First-principles data

crystal & symmetry & case & method & remark & m$_e$* [m0] \\
\hline
anti-Ruddlesden-Popper Ca$_4$OP$_2$ & - & - & DFT (PBEsol) & - & 0.28 \\
LiSbSe2 & Pmmn & - & DFT (PBE) & - & 0.05 \\
AsOsP & No. 10 & 1 + 1 superlattice & DFT (PBEsol) & - & 0.79 \\
AsCa$_4$OP & No. 107 & 1 + 1 superlattice & revPBE & - & 0.29 \\
hafnium tetrachloride (HfCl$_4$) & No. 13 & - & GLLB-SC & - & 2.47 \\
ClCsI$_2$Sn & No. 47 & - & DFT (r2SCAN) & - & 0.79 \\
BInN$_2$ & No. 156 & - & DFT (PBE) & - & 0.16 \\
AlAsGaSb & No. 8 & 4 + 4 superlattice & DFT (PBEsol) & doubtful & 0.14 \\
K$_2$PtS$_2$ & No. 71 & - & DFT (PBEsol) & - & 0.64 \\
w-aluminum nitride & - & - & DFT (PBE) & - & 0.29 \\
YTlOSe & Pmm2 & - & DFT (PBEsol) & - & 0.43 \\
Al$_2$GaInP$_4$ & No. 6 & 1 + 1 superlattice & DFT (LDA) & doubtful & 0.36 \\
CsLuSSe & No. 10 & 1 + 1 superlattice & LAK & doubtful & 0.46 \\
AlBP$_2$ & No. 156 & - & WC & - & 0.28 \\
h-scandium nitride & No. 194 & - & DFT (r2SCAN) & - & 0.38 \\
C$_2$CsKPt & No. 10 & 1 + 1 superlattice & DFT (PBE) & - & 0.27 \\
BiNaTe$_2$ & No. 141 & - & AM05 & - & 0.06 \\
Al$_2$In$_2$N$_6$ScY & No. 156 & 1 + 1 superlattice & DFT (PBEsol) & - & 0.51 \\
Sn2Ge2Se2TeS & Pm & 1 + 1 superlattice & optB88-vdW & - & 0.26 \\
CdI$_6$Rb$_2$Sn & No. 83 & - & AM05 & - & 0.49 \\
HfSiO4 & Cmmm & - & DFT (PBE) & - & 0.53 \\
ordered AlAs$_{0.5}$P$_{0.5}$ & No. 160 & - & DFT (LDA) & - & 0.31 \\
ordered AlSb$_{0.5}$As$_{0.5}$ & No. 115 & 2 + 2 superlattice & mBJ & - & 0.25 \\
zirconium tetrachloride (ZrCl$_4$) & No. 13 & - & vdW-DF-cx & doubtful & 3.11 \\
LaLuTa2O8 & C2 & 1 + 1 superlattice & SCAN & doubtful & 1.55 \\
MgZnSn2O6 & Pm & 2 + 2 superlattice & DFT (PBEsol) & - & 0.15 \\
RbLiSe2 & P63/mmc & - & DFT (PBE) & - & 0.65 \\
RbAgY2F8 & P21/m & 2 + 2 superlattice & DFT (LDA) & - & 0.76 \\
H2Cd2O2BrCl & P3m1 & 3 + 3 superlattice & DFT (PBEsol) & - & 0.28 \\
Li$_2$NbO$_7$SrTa & No. 107 & 1 + 1 superlattice & AM05 & - & 0.41 \\
Cl$_6$Cs$_2$InTl & No. 160 & 2 + 2 superlattice & DFT (PBE) & - & 0.20 \\
Br$_2$ClCsSn & No. 123 & - & MS2 & - & 0.12 \\